At the r²SCAN level, lanthanum interstitial in amorphous Si₂N₂O (charge +3, mean over cells' lowest sites) (remark: this method missed its lab check; a learned potential made the glass; the guest binds to a flaw of the glass in some cells) shows a distance between La and the closest atom of 2.28 angstrom.
At the r²SCAN level, interstitial lanthanum atom at a pure-edge Lomer dislocation in Si (Fd3̄m) (Burgers vector 1/2⟨110⟩, line along ⟨110⟩, glide plane (001), core structure: 5/7 ring, one defect per 15.4 Å of line) (remark: the crystal between the cell's cores is strongly sheared) shows a d_NN(La), bulk, q = +1 of 2.91 angstrom and a Löwdin partial charge of La in the bulk for the +1 charge state of 0.60 e.
At the r²SCAN level, an extra La atom in amorphous SiO2 (charge 0, mean over cells' lowest sites) (remark: this method missed its lab check; a learned potential made the glass) shows a distance between La and the closest atom of 2.18 angstrom.
According to r²SCAN, La_i in a-SiN:H ([H] = 20 at.%) (charge +2, mean over cells' lowest sites) (remark: this method missed its lab check; the glass is a bond-switching model; charge or spin leaves the guest in some cells; the guest binds to a flaw of the glass in some cells) has a distance between La and the closest atom of 2.39 angstrom.
According to r²SCAN, a-SiOₓ with x = 1.5 and one extra La atom (charge +2, mean over cells' lowest sites) (remark: this method missed its lab check; the glass is a bond-switching model) has a distance between La and the closest atom of 2.50 angstrom.